Calculated properties

gas-phase dissociative ionization e⁻ + Hf(OMe)4(CO) → Hf(OMe)4⁺ + CO + 2 e⁻; r2SCAN-D4//ωB97X-D3(BJ) (remark: not checked against measurements); thermochemical threshold at 0 K 8.87 eV
dissociative (e,2e) reaction of gas-phase ZrF$_3$Cl leading to neutral ZrF$_3$ and the Cl⁺ ion; PBE0-D3(BJ)//ωB97X-D3(BJ) (remark: not checked against measurements); thermochemical threshold at 0 K 18.01 eV
gas-phase dissociative ionization e⁻ + SiMe(NCO) → SiMe⁺ + NCO + 2 e⁻; PBE0-D3(BJ)//ωB97X-D3(BJ) (remark: not checked against measurements); thermochemical threshold at 0 K 11.85 eV
gas-phase negative ion formation via e⁻ + C$_2$HF$_5$ → CF$_3$CHF + F⁻, parent molecule: pentafluoroethane; PBE0-D3(BJ)//ωB97X-D3(BJ) (remark: not checked against measurements); thermochemical threshold at 0 K 1.66 eV
the gas-phase dissociative electron attachment e⁻ + MeCHO → CH2CHO + H⁻, parent molecule: acetaldehyde; ωB97M-V//ωB97X-D3(BJ) (remark: not checked against measurements); thermochemical threshold at 0 K 3.27 eV
the gas-phase ion-pair formation e⁻ + Ru(CO)5 → Ru(CO)4⁻ + CO⁺ + e⁻; PBE0-D3(BJ)//ωB97X-D3(BJ) (remark: not checked against measurements); thermochemical threshold at 0 K 13.49 eV
the gas-phase dissociative electron attachment e⁻ + GaEt2Cl → GaEtCl + C2H5⁻; ωB97M-V//ωB97X-D3(BJ) (remark: not checked against measurements); thermochemical threshold at 0 K 3.18 eV
gas-phase dissociative ionization e⁻ + Mo(MeCp) → Mo + MeCp⁺ + 2 e⁻; ωB97M-V//ωB97X-D3(BJ) (remark: not checked against measurements; a ground state's spin is unsure); thermochemical threshold at 0 K 10.24 eV
gas-phase dissociative electron attachment e⁻ + SiF3(dmp) → SiF2(dmp) + F⁻, dmp: 3-dimethylaminopropyl; PBE0-D3(BJ)//ωB97X-D3(BJ) (remark: not checked against measurements); thermochemical threshold at 0 K 3.35 eV
ion-pair process e⁻ + PtCl(CO)$_2$ → [PtCl(CO)]⁻ + [CO]⁺ + e⁻ (gas phase); ωB97M-V//ωB97X-D3(BJ) (remark: not checked against measurements; unsure, as CCSD(T) disagrees); thermochemical threshold at 0 K 11.69 eV
gas-phase negative ion formation via e⁻ + NbO(NH$_2$) → Nb(NH$_2$) + O⁻; ωB97M-V//ωB97X-D3(BJ) (remark: not checked against measurements); thermochemical threshold at 0 K 5.74 eV
gas-phase DEA pathway of MoCl(CO)$_4$ with MoCl(CO)$_3$⁻ as the ionic fragment and CO as the neutral fragment; ωB97M-V//ωB97X-D3(BJ) (remark: not checked against measurements); thermochemical threshold at 0 K -2.26 eV
reaction GeBr$_2$I$_2$(g) + e⁻ → GeBr$_2$I⁺(g) + I(g) + 2e⁻; ωB97M-V//ωB97X-D3(BJ) (remark: not checked against measurements); thermochemical threshold at 0 K 10.22 eV
gas-phase dissociative ionization e⁻ + SnF4(thf) → SnF4 + THF⁺ + 2 e⁻, thf: tetrahydrofuran; B2GP-PLYP-D3(BJ)//ωB97X-D3(BJ) (remark: not checked against measurements); thermochemical threshold at 0 K 10.43 eV
gas-phase dissociative ionization e⁻ + MoCpCl(CO)2 → MoCpCl(CO)⁺ + CO + 2 e⁻; ωB97M-V//ωB97X-D3(BJ) (remark: not checked against measurements; a ground state's spin is unsure); thermochemical threshold at 0 K 8.27 eV
reaction TaF$_2$(OH)(g) + e⁻ → TaF$_2$⁺(g) + OH(g) + 2e⁻; ωB97M-V//ωB97X-D3(BJ) (remark: not checked against measurements); thermochemical threshold at 0 K 13.68 eV